compound & symmetry & method & remark & formation enthalpy [eV atom⁻¹] \\
\hline
KLiVF6 & P312 & OFR2 & doubtful: it includes the strain energy of another functional's geometry & -2.86 \\